Calculations on an O atom (neighbours In at 2.10 Å (which has 5 O), In at 2.12 Å (4 O), Zn at 2.18 Å (4 O), In at 2.27 Å (5 O); 2.89 Å from the defect) at an O vacancy (charge 0; the missing O was bonded to 3 In and 1 Zn; nearest metals In at 1.2 Å, In at 2.2 Å, In at 2.4 Å, Zn at 2.6 Å and In at 3.6 Å) in amorphous indium zinc oxide with an atomic In:Zn ratio of 2:1 with HSE06 ΔSCF on r2SCAN geometries (remark: not checked against measurements; a learned potential made the glass; it may ionize in a larger cell) yield a ΔEB(O 1s) with respect to the pristine-film O average of 0.34 eV.
Calculations on an O atom (neighbours Ga at 1.77 Å (which has 3 O), Zn at 1.98 Å (4 O), Zn at 2.04 Å (4 O); 3.35 Å from the defect) at an O vacancy (charge +2; the missing O was bonded to 1 Ga and 2 Zn; nearest metals Zn at 1.7 Å, Ga at 2.6 Å, Zn at 3.1 Å, Zn at 3.2 Å and Ga at 3.3 Å) in amorphous Ga-Zn oxide (Ga:Zn = 1:2) with HSE06 ΔSCF on r2SCAN geometries (remark: not checked against measurements; a learned potential made the glass; without the cell's charged background, about 0.2 eV higher per unit of positive charge) yield a ΔEB(O 1s) with respect to the pristine-film O average of 0.62 eV.
Calculations on an O atom (in C3H7AlO; bonded to C and Al) of the adsorbed product of the step O-H* + O-AlMe(OiPr)* → (O)2Al(OiPr)* + CH4 (earlier: AlMe2(OiPr) monomer binds at O-H and loses Me as CH4) on La₂O₃(0001) (hexagonal, hydroxylated, 10.0 OH/nm²) (at a coverage of 0.83/nm²) with PBEsol ΔSCF on r2SCAN+rVV10 geometries (remark: not checked against measurements; one of several forms of this termination; the surface is metastable, as it has a lower form; the product may have lower forms; a little less sure, as it converged slowly) yield a ΔBE(O 1s) vs. O bonded to C and Al in AlMe2(OiPr)(g) of -1.87 eV.
With r2SCAN ΔSCF, we obtain for an O atom (of a hydroxyl; neighbours Ga at 1.99 Å (which has 5 O), Ga at 2.01 Å (5 O); H at 0.966 Å; 0.97 Å from the defect) at interstitial H (charge -1; as a hydroxyl; nearest metals Ga at 2.5 Å, Ga at 2.5 Å, Ga at 2.6 Å, Ga at 3.0 Å and Ga at 3.1 Å) in amorphous gallium zinc oxide with an atomic Ga:Zn ratio of 2:1 (remark: a learned potential made the glass; metals trap two of the electrons; includes a lasting rearrangement of the glass; without the cell's charged background, about 0.2 eV higher per unit of positive charge) a ΔEB(O 1s) with respect to the pristine-film O average of 0.49 eV.
With r2SCAN ΔSCF on HSE06 geometries, we obtain for an O atom (bonded to 3 Si at 1.67 to 1.79 Å; bonded to the added Si; 1.3 Å into the amorphous SiO2 from the interface) at Si on C's site (charge +2; 0.3 Å into the 4H-SiC from the interface) in a stack of SiO₂/4H-SiC(112̄0) (remark: atoms' shifts narrowly missed their lab check; one small model of the interface; includes a wider rearrangement of the stack; atoms move off their sites) a ΔEB(O 1s) referenced to the average line position inside the a-SiO₂ layer without the defect of 1.79 eV.
Calculations on an O atom (in C7H9O2Si; bonded to C and Si; accepting an H bond from O) of the adsorbed product of the step O-SiPh(OMe)2* + H2O → O-SiPh(OH)(OMe)* + MeOH (earlier: SiPh(OMe)3 binds at O-H and loses OMe as MeOH) on hydroxylated α-cristobalite SiO₂(101) (single silanols, 4.9 OH/nm²) (at a coverage of 0.61/nm²) with HSE06 ΔSCF on r2SCAN+rVV10 geometries (remark: not checked against measurements; the product may have lower forms) yield a core-level O 1s binding-energy shift (relative to O bonded to C and Si in gaseous SiPh(OMe)3) of 0.21 eV.
With LAK ΔSCF on r2SCAN geometries, we obtain for an O atom (neighbours Ga at 1.81 Å (which has 4 O), Zn at 1.89 Å (4 O), Zn at 1.98 Å (5 O)) in amorphous In-Ga-Zn oxide (In:Ga:Zn = 1:4:1) (defect-free, quenched sample 5) (remark: not checked against measurements; a learned potential made the glass) a ΔEB(O 1s) with respect to the pristine-film O average of -0.37 eV.
With r2SCAN ΔSCF, we obtain for the O atom (of those within 4 Å) whose 1s level changes most at an O vacancy holding one H (charge -1; with two electrons trapped on metals) in amorphous In-Ga oxide (In:Ga = 1:1) (remark: not checked against measurements; a learned potential made the glass; without the cell's charged background, about 0.2 eV higher per unit of positive charge; some sites may ionize in a larger cell; some sites aren't minima in HSE06; some sites include a lasting rearrangement of the glass; most sites are probably less stable than at charge +1) a ΔEB(O 1s) relative to the O average in the defect-free film (mean of 33 sites) of -0.36 eV, a shift in O 1s core-electron binding energy (ΔCEBE) from the O average of the film without defects, minimum of 33 sites of -1.33 eV, an Eb(O 1s, highest of 33 sites) − Eb(O 1s, defect-free film mean) of 1.25 eV, an O 1s core-level shift (CLS) from the mean O 1s binding energy of the defect-free film, averaged over the 10 sites with 2 In and 1 Ga nearest neighbours of -0.50 eV, an avg. ΔBE(O 1s) (4 sites bonded to 3 In, vs. mean O BE of the defect-free film) of -0.91 eV and an O 1s core-level shift (CLS) from the mean O 1s binding energy of the defect-free film, averaged over the 6 sites with 3 In and 1 Ga nearest neighbours of -0.33 eV.